Computed values

At the optB88-vdW//rev-vdW-DF2 level, the surface reaction MoCl₅* + Si* → MoCl₄* + SiCl* on the Si-terminated Mo₃Si(110) surface (remark: the same calculation in rev-vdW-DF2 missed its lab check; a lower path, on which other bonds change too, may exist) shows an E_a relative to separately adsorbed reactants of 0.66 eV. At the LAK + Boltzmann transport level, fcc Cu(110) under a thin melt-quenched Si3N4 layer (layer of 51 atoms per nm², mean of 2 samples, 108 Å² surface cell) (remark: the same calculation in r2SCAN missed its lab check; a learned potential made the layer) shows a diffuse scattering fraction 1 - p (0 for specular scattering) of 0.730, a one surface's contribution to (ρ − ρ_0)d in a thick film, averaged over all current directions of 9.63 μΩ cm nm, a (ρ_film − ρ_0)·t/2 for a thick film with two identical surfaces, j ∥ [11̄0] of 9.44 μΩ cm nm and a (ρ_film − ρ_0)·t/2 for a thick film with two identical surfaces, j ∥ [001] of 9.82 μΩ cm nm. At the rev-vdW-DF2 level, solid Ru(C5Me5)(CO)2Cl (molecular solid crystallizing in P21/c, primitive cell containing 4 formula units) shows an average Ru-Cl bond distance of 2.434 Å, an average Ru-C bond distance of 2.147 Å, a smallest intermolecular Cl–H separation of 2.66 Å, a smallest intermolecular C–H separation of 2.76 Å, a shortest intermolecular H···H distance of 2.27 Å and a smallest intermolecular Ru–O separation of 4.22 Å. According to HSE06-D3//r2SCAN+rVV10, AlCl₃-adsorbed hydroxylated wurtzite ZnO(0001) slab with 5.6 bridging OH/nm² (molecular adsorption, coverage 0.92 nm⁻²) (remark: not checked against measurements; partly dissociated, with a bond stretched by over 18%; the slab has an unscreened polarization field; counts from the monomer, though the vapour can be largely dimers; at best metastable, as a reacted form is lower in r2SCAN+rVV10; a bond of the surface opens) has an adsorption energy, negative when adsorption is favourable of -4.16 eV. According to r²SCAN, Co at the Σ13 (320) symmetric tilt grain boundary about [001] in fcc Cu (A = 0.69 nm² per solute) (remark: only its sign was checked against measurements) has a change in Griffith work of interfacial separation per solute atom (Rice-Wang, negative if embrittling), solute at the energetically preferred site on either fracture surface of -0.01 eV and a solute-induced change in work of separation, with the solute at its most stable site on either fracture surface of 0.00 J/m². According to r²SCAN, N on O's site in amorphous In-Ga-Zn oxide (In:Ga:Zn = 1:1:4) (at an O site originally bonded to Ga at 1.83 Å, Zn at 1.98 Å, In at 2.05 Å) (remark: a learned potential made the glass; not checked against measurements, and a related check on crystals missed; a single hole may be bound too weakly; one site in one model) has an effective correlation energy U_eff of 0.38 eV. At the harmonic transition-state theory on RPBE//rev-vdW-DF2 level, the reaction MoO2Cl2* + SiCl3* → MoO2Cl* + SiCl4* on Si-terminated hexagonal MoSi2(10-11) (remark: the surface itself rearranges; close to its periodic image, so may depend on the cell's size; only an estimate, as no saddle converged; further bonds break past the saddle) shows a log10 of the forward rate coefficient in s⁻¹ per surface site at 200 °C, for unit coverages of the reactants of 0.8, a log10 of the forward rate coefficient in s⁻¹ per surface site at 300 °C, for unit coverages of the reactants of 2.8, a log10 of the forward rate coefficient in s⁻¹ per surface site at 400 °C, for unit coverages of the reactants of 4.3 and a log10 of the reverse rate coefficient in s⁻¹ per surface site at 300 °C, for unit coverages of the reacting species of 1.0. According to binary-encounter-Bethe (BEB) theory on Hartree-Fock orbitals with an ωB97M-V threshold, gaseous LaF (name: lanthanum monofluoride) (remark: not checked against measurements; its ionization threshold is unsure; Hartree-Fock's electronic state may differ from DFT's; spin-contaminated) has a total cross section for ionization by electron impact at 50 eV of 8.46 Å², a total cross section for ionization by electron impact at 70 eV of 8.19 Å², a total cross section for ionization by electron impact at 100 eV of 7.53 Å², a total cross section for ionization by electron impact at 200 eV of 5.67 Å², a total cross section for ionization by electron impact at 500 eV of 3.27 Å² and a total cross section for ionization by electron impact at 1000 eV of 1.98 Å². At the RPBE//rev-vdW-DF2 level, the reaction NCH2CHN* → NCHCHN* + H* on Al/Ni-terminated NiAl(110) (remark: not checked against measurements) shows a surface reaction energy ΔE, each adsorbate in its own cell of -0.10 eV. According to r²SCAN, Al-substituting Sn at the [001] symmetric tilt Σ5 (310) grain boundary in CsCl-type RuAl (preferred segregation site, areal solute density 1/0.84 nm⁻²) has a solute-to-nearest-Ru distance for the Sn solute of 2.60 Å, a solute-to-nearest-Al distance for the Sn solute of 2.68 Å, a Bader charge of the Sn solute of 0.09 e and a tin solute atomic volume from Voronoi analysis of 15.4 Å3. According to r2SCAN+rVV10//rev-vdW-DF2, adsorbed HBr + adsorbed O → adsorbed OH + adsorbed Br over W(110) (remark: the same calculation in rev-vdW-DF2 missed its lab check; no saddle, as the path falls straight to the products; the top lies below the separated reactants or products) has an activation energy along the proposed path, from separately adsorbed reactants of -0.11 eV. At the r2SCAN+rVV10 level, a shorted capacitor of polar (Pca21) Hf0.5Zr0.5O2 (001) between W(110) electrodes (8 cation planes thick, ordered alloy, bcc W strained to fit the film, abrupt single-domain model, polarization counted from cubic fluorite, with La in place of all the outermost cations and 1/2 O removed for each outermost cation at its top interface, at the top electrode) (remark: this method missed its lab check; includes any change in the interface's bonding) shows a ΔΦ_B for electrons (P away from electrode − P toward electrode) of 0.74 eV, a ferroelectric modulation of the electron barrier height after scaling to a thick film (polarisation away from minus towards the electrode) of 0.76 eV and an effective screening length λ of 0.061 Å.